Ag2Cu2Al (R3m), +0.8% biaxial strain in the (0001) plane
functional: r2SCAN
density of states within about 0.2 eV of the Fermi level: 0.284 states/eV per atom

SnGePb₆ (P4̄2m)
functional: TPSS
density of states within about 0.2 eV of the Fermi level: 0.247 states/eV per atom

CuSn₂ (I4/mmm)
functional: PBEsol
density of states within about 0.2 eV of the Fermi level: 0.386 states/eV per atom
mean Fermi velocity: 9.863 10⁵ m/s

MnB₂VO₆ (R3̄), strained +3.38% in shear between [112̄0] and [11̄00]
functional: LAK
density of states within about 0.2 eV of the Fermi level: 0.302 states/eV per atom
spin polarisation near the Fermi level: 100 %
largest spin moment on one atom: 4.213 μB